r2SCAN run on KAlSe2 (I4/mcm), +1.2% biaxial strain in the (001) plane finished: mean electron effective mass = 0.24 electron masses
rMS-RPBEl run on zincblende SiSn finished: mean electron effective mass = 0.14 electron masses
EV93 run on CaMgGe2P4 (I-4), on the lattice of CaMgSi2P4 finished: mean electron effective mass = 0.31 electron masses
HSE06+D3 run on MoH3F3 (R3m), at 12 GPa finished: mean electron effective mass = 2.42 electron masses
TM run on BeZn2Se2Te (P3m1), +1.5% biaxial strain in the (10-10) plane finished: mean electron effective mass = 0.14 electron masses
r2SCAN run on barium diphosphate (Ba2P2O7) (C2/m) finished: mean electron effective mass = 0.55 electron masses
PBEsol run on AgGaS2 (P3m1), -1.5% uniaxial strain along [11-20] (remark: doubtful: the cells may differ in a second way, such as a distortion that only some of them made, so their differences needn't come from the stated change) finished: mean electron effective mass = 0.30 electron masses
r2SCAN run on La2Hf2O5Se2 (I4/mmm), +0.75% biaxial strain in the (001) plane finished: mean electron effective mass = 0.62 electron masses
r2SCAN+D3(BJ) run on CO2 (Pnma) finished: mean electron effective mass = 0.76 electron masses
MGGAC run on C2H4P4 (Cc), at 1.5 GPa finished: mean electron effective mass = 0.95 electron masses
AK13 run on SrLuCuS2Se (Cmcm) finished: mean electron effective mass = 0.72 electron masses
r2SCAN run on Fr4NaAg3S4 (C2/m) finished: mean electron effective mass = 0.52 electron masses
HSE06+D3 run on C26H8F4N4S2 (P21/c), at 0.5 GPa (remark: doubtful) finished: mean electron effective mass = 1.89 electron masses
MS2 run on Fr4Mg2TeSe3 (Cm) finished: mean electron effective mass = 0.24 electron masses
PBEsol run on Mg4Se2STe (I-42m) finished: mean electron effective mass = 0.20 electron masses
r2SCAN+D4 run on CaBi2S4 (R-3m) finished: mean electron effective mass = 0.31 electron masses
r2SCAN run on Sc3Ga2Al2N7 (R3m), +2.4% uniaxial strain along [11-20], other dimensions held (remark: doubtful) finished: mean electron effective mass = 0.44 electron masses
HSE06 run on Ag5Se2Cl (C2/m), +2.4% biaxial strain in the (001) plane, other dimensions held finished: mean electron effective mass = 0.23 electron masses
PBEsol run on Li2YAsO4 (P2/m) (remark: doubtful) finished: mean electron effective mass = 0.58 electron masses
HSE06 run on Rb2TiWN4 (I-4), +2% biaxial strain in the (001) plane, other dimensions held finished: mean electron effective mass = 0.51 electron masses
r2SCAN run on BePb3S2Se2 (R3m) finished: mean electron effective mass = 0.80 electron masses
GLLB-SC run on Li8ZrSnO8 (Amm2) finished: mean electron effective mass = 0.76 electron masses
PBEsol run on MgSiSe3 (C2/c) finished: mean electron effective mass = 0.21 electron masses
HSE06 run on RbMgCuTe2 (I-4m2), +3% uniaxial strain along [110] finished: mean electron effective mass = 0.19 electron masses